Calculated properties

1. surface reaction SiClN(C(CH₃)(NCH(CH₃)₂))(CH(CH₃)₂)(ads) → SiN(C(CH₃)(NCH(CH₃)₂))(CH(CH₃)₂)(ads) + Cl(ads) on CoSi₂(110) with Co/Si termination: harmonic transition-state theory on r2SCAN+rVV10//rev-vdW-DF2 (remark: the same calculation in rev-vdW-DF2 missed its lab check on barriers; an earlier saddle may be higher; no saddle was found on the path) log10(k_f/s⁻¹) at 200 °C 7.2, log10(k_f/s⁻¹) at 300 °C 8.4, log10(k_f/s⁻¹) at 400 °C 9.3, log10 of the reverse rate coefficient in s⁻¹ per surface site at 300 °C, for unit coverages of the reacting species 2.7
2. the reaction Ir(C2H4)2(Cp)* → Ir(C2H4)(Cp)* + C2H4* on Ir(211) precovered with 7.7 CO per nm², 1.82 nm² cell: harmonic transition-state theory on RPBE//rev-vdW-DF2 (remark: may be too fast, as any rise to the separated fragments isn't counted; the reactant is unbound in this method, so this means little) log10(k_f/s⁻¹) at 200 °C 12.2, log10(k_f/s⁻¹) at 300 °C 12.4, log10(k_f/s⁻¹) at 400 °C 12.5
3. the reaction Rh(MeCp)(chd)* → Rh(cyclo[CH2CHCHCHCHCH])(MeCp)* + H* on Rh(211) precovered with 1.7 (MeCp) per nm², 1.78 nm² cell, chd: 1,3-cyclohexadiene: harmonic transition-state theory on rev-vdW-DF2 (remark: this method missed its lab check on clean surfaces' barriers; an adsorbed state may be short-lived; the layer has a lower arrangement that the search missed; the barrier may be too high, as the path starts above the reactants' lowest state; the saddle has no imaginary mode on a rigid slab; DFT didn't follow the whole path; may be too fast, as any rise to the separated fragments isn't counted) log10(k_f/s⁻¹) at 200 °C 1.2, log10(k_f/s⁻¹) at 300 °C 3.1, log10(k_f/s⁻¹) at 400 °C 4.3
4. cleavage of surface-bound AlCl into adsorbed Al and Cl atoms on the Al-terminated (100) facet of NiAl: harmonic transition-state theory on RPBE//rev-vdW-DF2 log10(k_f/s⁻¹) at 200 °C 4.0, log10(k_f/s⁻¹) at 300 °C 5.5, log10(k_f/s⁻¹) at 400 °C 6.5, log10 of the reverse rate coefficient in s⁻¹ per surface site at 300 °C, for unit coverages of the reacting species 5.7, log10 of the reaction probability per gas-surface collision at 300 °C 0.0